Computed values

fluorite-type PtSn2, tin-site gold (Au_{Sn}), 1 in every 16 substituted; DFT-r2SCAN (remark: doubtful); ΔE_sub: 0.3 eV
HfRhCuZn (F-43m), hafnium-site niobium (Nb_{Hf}), 1 in every 8 substituted; BEEF-vdW (remark: doubtful: it includes the strain energy of another functional's geometry); ΔE_sub: 1.0 eV
Sc4ZrZn (P4/mmm), zinc-site gold (Au_{Zn}), 1 in every 4 substituted; PET-OMat-S (machine-learned potential); ΔE_sub: -0.8 eV
Zr2Pt2GaBi (I-42d), gallium-site thallium (Tl_{Ga}), 1 in every 4 substituted; DFT-PBEsol; ΔE_sub: 0.9 eV
SrFe2NAs (Cmcm), arsenic-site nickel (Ni_{As}), 1 in every 6 substituted; DFT-r2SCAN (remark: doubtful: the cells may be in different spin or electronic states, so their differences needn't come from the stated change); ΔE_sub: -2.7 eV
Rb2GeCl4Br2 (I4/mmm), chlorine-site selenium (Se_{Cl}), 1 in every 16 substituted; DFT-HSE06 (remark: doubtful: it includes the strain energy of another functional's geometry); ΔE_sub: 2.4 eV
RuPS (P21/c), Te substituting for S, 1 in 12; DFT-r2SCAN; ΔE_sub: 1.8 eV
SrBi2Al2O7 (R32), bismuth-site lead (Pb_{Bi}), 1 in every 8 substituted; SevenNet-0 (machine-learned potential); ΔE_sub: 0.8 eV
Y4PtIn3 (P4/mmm), platinum-site silver (Ag_{Pt}), 1 in every 4 substituted; r2SCAN+SOC (remark: doubtful: it includes the strain energy of another functional's geometry); ΔE_sub: 1.6 eV
4Hb-TaSe2 (P63/mmc), Bi substituting for Ta (site 1 of 2), 1 in 16; PET-OMAD-S (machine-learned potential) (remark: doubtful: it includes the strain energy of another functional's geometry); ΔE_sub: 3.7 eV
Sr2MgAu4Si3 (P-4m2), silicon-site germanium (Ge_{Si}) (4-fold site), 1 in every 12 substituted; DFT-HSE06; ΔE_sub: -0.2 eV
gamma-GaSe, gallium-site tantalum (Ta_{Ga}) (site 2 of 2), 1 in every 14 substituted; DFT (LDA) (remark: doubtful: it includes the strain energy of another functional's geometry); ΔE_sub: 3.0 eV
Ti2Sn (P63/mmc), titanium-site hafnium (Hf_{Ti}) (14-fold site), 1 in every 24 substituted; PET-OMat-S (machine-learned potential); ΔE_sub: 0.0 eV
MgPtCuIn (F-43m), copper-site cobalt (Co_{Cu}), 1 in every 8 substituted; DFT-r2SCAN; ΔE_sub: 0.3 eV
Nb9Mo7 (Pm-3m), Hf substituting for Mo (site 2 of 3), 1 in 14; SevenNet-l3i5 (machine-learned potential); ΔE_sub: 0.5 eV
CaPtZnAl2 (I4mm), zinc-site magnesium (Mg_{Zn}), 1 in every 9 substituted; DFT-PBEsol; ΔE_sub: 0.7 eV